Calculated properties

1. gaseous CrO2Et2, name: diethyldioxochromium: r2SCAN-D4//ωB97X-D3(BJ) (remark: not checked against measurements) adiabatic ionization potential with rearrangement of the cation 8.07 eV, vertical electron affinity 1.58 eV, adiabatic EA 2.20 eV, anion VDE 2.57 eV
2. gaseous WCl5(NHtBu), name: (tert-butylamido)pentachlorotungsten: r2SCAN-D4//ωB97X-D3(BJ) (remark: not checked against measurements; the ion is at best metastable) adiabatic ionization potential 8.52 eV
3. gaseous NbF4(NEtMe), name: (ethylmethylamido)tetrafluoroniobium: B2GP-PLYP-D3(BJ)//ωB97X-D3(BJ) (remark: not checked against measurements; the ion is at best metastable) adiabatic ionization potential 8.82 eV
4. gaseous NiCl2(tmeda), name: dichloro(tetramethylethylenediamine)nickel: r2SCAN-D4//ωB97X-D3(BJ) (remark: not checked against measurements; a ground state's spin is unsure) adiabatic ionization potential 7.58 eV
5. gaseous Si(OMe)2(dmp), name: (3-dimethylaminopropyl)dimethoxosilicon: ωB97M-V//ωB97X-D3(BJ) (remark: not checked against measurements) adiabatic ionization potential 3.51 eV
6. gaseous Se(NHMe)(NEtMe), name: (ethylmethylamido)(methylamido)selenium: B2GP-PLYP-D3(BJ)//ωB97X-D3(BJ) (remark: not checked against measurements; the ion is at best metastable) adiabatic ionization potential 7.16 eV, EA_ad (anion is a loosely bound fragment complex) -0.17 eV, vertical detachment energy (VDE) of the anion as a loosely bound fragment complex 2.09 eV
7. gaseous Zn(NMe2), name: (dimethylamido)zinc: ωB97M-V//ωB97X-D3(BJ) (remark: not checked against measurements; the ion is at best metastable) adiabatic ionization potential 7.27 eV
8. gaseous P(iPr)3, name: triisopropylphosphine: PBE0-D3(BJ)//ωB97X-D3(BJ) (remark: not checked against measurements) adiabatic ionization potential 7.03 eV
9. gaseous Sb(SiMe3)Cl, name: chloro(trimethylsilyl)antimony: ωB97M-V//ωB97X-D3(BJ) (remark: not checked against measurements) adiabatic ionization potential with rearrangement of the cation 7.23 eV
10. gaseous TeH(NiPr2), name: (diisopropylamido)hydridotellurium: PBE0-D3(BJ)//ωB97X-D3(BJ) (remark: not checked against measurements; the ion is at best metastable) adiabatic ionization potential 6.97 eV
11. gaseous Pt(hfac), name: (hexafluoroacetylacetonato)platinum: ωB97M-V//ωB97X-D3(BJ) (remark: not checked against measurements) adiabatic ionization potential 8.22 eV
12. gaseous GaCl2(hmds), name: (bis(trimethylsilyl)amido)dichlorogallium: ωB97M-V//ωB97X-D3(BJ) (remark: not checked against measurements) adiabatic ionization potential 8.44 eV, adiabatic EA 1.44 eV, anion VDE 2.91 eV
13. gaseous Co(CO)(py), name: carbonyl(pyridine)cobalt: ωB97M-V//ωB97X-D3(BJ) (remark: not checked against measurements) adiabatic ionization potential 5.38 eV
14. gaseous Zr(OMe)4(NHMe2), name: (dimethylamine)tetramethoxozirconium: B2GP-PLYP-D3(BJ)//ωB97X-D3(BJ) (remark: not checked against measurements; DFT may falsely share the charge between the ion's pieces) IE_ad (cation made up of loosely associated fragments) 7.73 eV
15. gaseous SiF2(NiPr2), name: (diisopropylamido)difluorosilicon: PBE0-D3(BJ)//ωB97X-D3(BJ) (remark: not checked against measurements; the ion is at best metastable) adiabatic ionization potential 6.72 eV
16. gaseous Cr(CO)5(OH2), name: aquapentacarbonylchromium: ωB97M-V//ωB97X-D3(BJ) (remark: not checked against measurements; far from the other functionals; the double hybrid and the other functionals disagree) adiabatic ionization potential 6.80 eV